DFT results

Calculations on a pair made of Ca at the Al position and Si at the Al position (Ca(Al)–Si(Al)) in α-Al₂O₃ (charge +2, spin 1, about C1 symmetry, nucleus: Ca with 6 O at 2.07 to 2.35 Å, part of the defect, 4.13 Å from the atom with the most spin) with HSE06 (remark: the isotropic part lacks core polarization) yield an isotropic ⁴³Ca hyperfine coupling a of -12.4 MHz and an anisotropic ⁴³Ca hyperfine constant b (A∥ = a + 2b) of -1.65 MHz.